Calculated properties

diamond-cubic Ge in Fd-3m, Bi on Ge's site next to a vacancy of Ge, at the measured lattice, charge 0, spin 1/2, about Cs symmetry, nucleus: Ge with 3 Ge at 2.46 to 2.49 Å, 3.59 Å from the atom with the most spin
functional: PBEsol on HSE06 geometries
remark: probably depends on the cell's size; sensitive to the k-mesh; rough, as it's sensitive to the k-mesh; the isotropic part lacks core polarization
isotropic ⁷³Ge hyperfine coupling a: -0.41 MHz
axial ⁷³Ge hyperfine coupling b (A∥ = a + 2b): 0.20 MHz

initially bare α-Al2O3(1-102), after replacing 1.6 O per nm² by 2 Cl each, 1.22 nm² cell
functional: r2SCAN+rVV10
remark: a rebuilt layer, which a real surface needn't reach
highest occupied level of the slab's upper half (relative to vacuum): -7.52 eV
lowest unoccupied level of the slab's upper half (relative to vacuum): -2.38 eV

polar orthorhombic Hf0.5Zr0.5O2 whose cation sites are 6.25% Al and 3.12% Ti, with 1.56% of the O sites vacant to compensate, stress-free, one Zr15Hf14Al2TiO63 SQS, homogeneous ferroelectric reversal along the tetragonal-mediated path
functional: r2SCAN+rVV10
remark: the tetragonal structure is distorted
mean travel of the anions relative to the cations: 0.456 Å
effective charge of an anion over its travel: -1.96 e

adduct Co(acac)2·HN(CH3)2 preceding the gas-phase protolysis to Co(N(CH3)2)(acac) + Hacac, quartet; Hacac: acetylacetone (enol), acac: acetylacetonate
functional: PBE0-D3(BJ)//ωB97X-D3(BJ)
remark: not checked against measurements
enthalpy at 298 K relative to the separated reactants: -50.3 kJ/mol